hcp magnesium metal, +1% biaxial strain in the (0001) plane by DFT (r2SCAN) (remark: doubtful: the k-mesh, or the interpolation on it, may be too coarse; without LO-TO splitting) -> top optical phonon 265 cm⁻¹ [experimental value: unstrained Mg (hcp, P63/mmc): highest zone-centre phonon = 7.23 THz (290 K, Γ3+ mode, from force-constant fit to measured phonon data)]
cubic Be4FeSi (F-43m) by BEEF-vdW -> lowest optical phonon at the zone centre (negative if imaginary) 266.1 cm⁻¹
orthorhombic MnNb5 (Cmmm) by PET-OMat-S (machine-learned potential) -> bulk modulus 181 GPa
tetragonal Au2La3 (P4/mbm) by OFR2 -> energy of formation -0.7 eV per atom
Sc3RhGaAl2SnGe (Imm2) by r2SCAN+rVV10 -> density of states within about 0.4 eV of the Fermi level 0.331 states/eV per atom
CaTaNO2 (P4mm) by hybrid DFT (HSE06) -> volume 13 Å³ per atom
rhombohedral Au2Ga2HfMg2 (R-3m) by hybrid DFT (HSE06) -> calculated band gap 0.0 eV
trigonal BGaN2 (P3m1), +1% biaxial strain in the (0001) plane by GW (G0W0 from r2SCAN) -> calculated band gap 5.0 eV
tetragonal Cl4Li2Mn (I-42m), +2.4% biaxial strain in the (001) plane by MACE-MPA-0 (machine-learned potential) -> volume 26 Å³ per atom
orthorhombic Au2CsI4Tl (I222), on the lattice of RbTlAu2I4 by TPSS -> calculated band gap 3.0 eV
trigonal HfSnTe6Zr (P3m1), +1.6% biaxial strain in the (11-20) plane by r2SCAN+rVV10 -> volume 33 Å³ per atom
tetragonal Au2NiPd3 (P4/mmm), spins ferromagnetic by PBEsol+SOC -> calculated band gap 0.0 eV